DFT results

Compound; Case; Theory; Combined contribution of all aluminum atoms to the net spin magnetisation [electrons]; Combined contribution of all carbon atoms to the net spin magnetisation [electrons]; Combined contribution of all lithium atoms to the net spin magnetisation [electrons]; Combined contribution of all nitrogen atoms to the net spin magnetisation [electrons]
aluminum nitride (AlN); lithium-carbon pair (LiAl–CN), charge -2, spin 1/2, about C3v symmetry; PBEsol on HSE06 geometries; 0.08; 0.64; 0.07; 0.20